Formula & Symmetry & System & Theory & Remark & Result \\
\hline
Ti$_{4}$As$_{3}$ & I$\bar{4}$3d & - & PBEsol & - & volumetric mass density 6.32 g/cm^3; formation energy ΔE$_{cp}$ relative to the most competing phases 6 meV atom⁻¹; total DOS at the Fermi energy 0.82 per eV per atom \\
SrLa8Sc7O24 & P-1 & (021) surface & r2SCAN & - & valence band maximum below the vacuum level 5.67 eV \\
WSb$_{2}$O$_{6}$ & Fmm2 & - & r2SCAN+rVV10 & - & B$_{0}$ 65 GPa \\
(131) Sc$_{5}$S$_{6}$ surface & C2/m & - & r2SCAN+rVV10 & - & surface energy σ 0.78 J m-2 \\
Ba$_{7}$Bi(O$_{2}$)$_{8}$ & P1 & - & PBE0 & - & calculated VBM–CBM gap 2.63 eV \\
Ca$_{2}$InCl$_{5}$ & P2$_{1}$/c & - & HSE06 & - & calculated VBM–CBM gap 4.04 eV \\
TaMn$_{2}$ & P6$_{3}$/mmc & - & r2SCAN & - & volumetric mass density 11.30 g/cm^3; formation energy ΔE$_{cp}$ relative to the most competing phases -3 meV atom⁻¹; cohesive energy 4.87 eV/atom; total DOS at the Fermi energy 0.78 per eV per atom \\
(31$\bar{1}$) Ba$_{2}$Ti$_{3}$O$_{8}$ surface & C2/m & - & r2SCAN & - & surface energy σ 0.42 J m-2 \\
Rh2HfIn & I4/mmm & neutral In vacancy, In-rich & r2SCAN & - & defect formation enthalpy ΔH$_{f}$ 2.62 eV \\
NaInGeSe$_{4}$ & I$\bar{4}$ & - & r2SCAN+rVV10 & - & minimum interband spacing to the next-higher band over near-edge electron states 1.08 eV; smallest principal value of the conduction-band effective mass tensor 0.26 mₑ; m*$_{e}$ along the heaviest axis 0.34 mₑ; magnitude of the exchange splitting of the conduction band edge 0.00 eV; energy separation to the next conduction band at the CBM 1.21 eV; smallest energy separation to the next band among states near the valence band maximum 0.14 eV \\
Li$_{2}$CdSiO$_{4}$ & Pnma & - & HISS & - & HISS-predicted energy gap 5.55 eV; offset of the lowest direct gap above the band gap calculated with HISS 0.19 eV \\
Ti$_{3}$N$_{2}$ & R$\bar{3}$c & B interstitial defect & r2SCAN & - & E$_{b}$ of one added B atom -0.13 eV; volume change on inserting one B atom 5.1 Å³; M$_{tot}$(host cell + one B atom) − M$_{tot}$(host cell) 0.00 μ_B \\
CuMg2GaS4 & I-42m & - & HSE06 & - & cell volume per atom 20.8 A^3/atom \\
Mg$_{7}$NiSc$_{16}$O$_{32}$ & P$\bar{4}$3m & - & r2SCAN0 & the magnetic order is undecided & net magnetic moment μ 0.04 μB per atom \\
Ca$_{3}$PI$_{3}$ & I4$_{1}$32 & - & r2SCAN & - & formation energy -1.76 eV/atom \\
Sr$_{4}$Ag$_{3}$Cd & Pmm2 & - & r2SCAN & - & shear modulus G 13 GPa; E-modulus 34 GPa \\
Ag$_{2}$BeSiS$_{4}$ & I$\bar{4}$ & face: (0 0 1) & r2SCAN & - & relative area of the {001} form in the equilibrium morphology 0.5 % \\
Sr$_{7}$Cu$_{16}$VO$_{24}$ & P1 & - & r2SCAN+U & - & shear modulus G 41 GPa; E-modulus 108 GPa \\
(100) Sr$_{2}$Ir$_{3}$O$_{8}$ surface & C2/m & slab: large & RPBE & - & H adsorption energy (RPBE) -0.36 eV; energy of adsorption of CH$_{3}$ (GGA-RPBE) 1.17 eV; difference in adsorption energy (H minus CH$_{3}$) calculated with the RPBE functional -1.53 eV \\
SrLa8Ir5 & C2/m & (20-1) surface & RPBE & - & H adsorption energy (RPBE) -0.57 eV; energy of adsorption of CO (GGA-RPBE) -1.534 eV; difference in adsorption energy (H minus CO) calculated with the RPBE functional 0.96 eV \\
MgSc$_{2}$O$_{4}$ & Fd$\bar{3}$m & - & r2SCAN & - & volumetric mass density 3.54 g/cm^3; formation energy ΔE$_{cp}$ relative to the most competing phases 45 meV atom⁻¹; cohesive energy 6.58 eV/atom \\
AgHg$_{2}$GaTe$_{4}$ & I$\bar{4}$ & - & r2SCAN+rVV10 & - & net magnetic moment μ 0.00 μB per atom \\
NbMoO4 & Cmmm & - & r2SCAN & - & formation energy -2.42 eV/atom \\
Hf$_{3}$Au$_{4}$ & I4/mmm & - & r2SCAN & - & calculated VBM–CBM gap 0.00 eV \\
YWC$_{2}$ & Pnma & - & r2SCAN & - & elongation of the Wulff polyhedron 1.04; equilibrium morphology flatness 1.07; Wulff area fraction of the main facet family 23 %; mean surface energy of the equilibrium morphology 1.98 J m-2; E$_{form}$ (5 nm NP) -0.182 eV/atom; sphericity (Wulff construction) 0.96 \\
YAlSi & I4$_{1}$md & without spin polarization & r2SCAN+rVV10 & - & formation energy -0.68 eV/atom \\
dolomite-type BaSn(BO$_{3}$)$_{2}$ & - & - & r2SCAN & - & electron effective mass for density of states calculations 0.72 mₑ; m*$_{DOS}$,h 13.36 mₑ; minimum interband spacing to the next-higher band over near-edge electron states 2.16 eV; smallest principal value of the conduction-band effective mass tensor 0.55 mₑ; m*$_{e}$ along the heaviest axis 1.40 mₑ; magnitude of the exchange splitting of the conduction band edge 0.00 eV \\
(211) L10 TiRh surface & - & - & r2SCAN & - & electron work function 3.91 eV \\
Zr$_{5}$O$_{2}$N & C2/c & - & r2SCAN & - & specific surface energy of the easiest face in its most favourable termination 1.76 J m-2; electron work function for the energetically most favorable surface orientation and termination 2.67 eV \\
La$_{2}$Pb$_{5}$ & Cmmm & - & r2SCAN+rVV10 & - & net magnetic moment μ 0.00 μB per atom \\
Nd$_{7}$DySe$_{8}$ & Fm$\bar{3}$m & - & r2SCAN+rVV10 & - & formation energy -2.12 eV/atom \\
(110) Cu$_{16}$Zn$_{7}$BeGe$_{8}$S$_{32}$ surface & P$\bar{4}$2m & - & r2SCAN & may be polar & surface energy σ 0.61 J m-2 \\